First-principles data

Calculations on layered hexagonal AlN alloyed with Ga and La (8.33% and 8.33% of the cation sublattice, respectively), flat layers imposed (0 GPa, Al40Ga4La4N48 quasirandom supercell, single configuration) with DFT (PBEsol) (remark: not checked against measurements) yield an a of 3.384 Å and a lattice parameter c of 4.342 Å.

With r²SCAN+rVV10, we obtain for polar orthorhombic (Pca21) Hf0.5Zr0.5O2 with Sc on 12.5% of the cation sites and W on 6.25% of the cation sites (0 GPa, Hf13Zr13Sc4W2O64 quasirandom supercell, single configuration) (remark: not checked against measurements) an a of 5.247 Å, a lattice constant b of 5.021 Å and a lattice parameter c of 5.052 Å.

With DFT (PBEsol), we obtain for polar orthorhombic (Pca21) Hf0.5Zr0.5O2 with Sr on 6.25% of the cation sites and W on 6.25% of the cation sites (0 GPa, Hf14Zr14Sr2W2O64 quasirandom supercell, single configuration) (remark: not checked against measurements) an a of 5.258 Å, a lattice constant b of 5.066 Å and a lattice parameter c of 5.089 Å.

Calculations on layered hexagonal (held flat) Al0.75Sc0.25N with O on 6.25% of the anion sites and compensating vacancies on 2.08% of the cation sites (clamped to the wurtzite phase's (0001) plane at +3% biaxial strain, one quasi-random Al35Sc12N45O3 cell) with DFT-LDA (remark: not checked against measurements) yield an a of 3.299 Å and a lattice parameter c of 4.273 Å.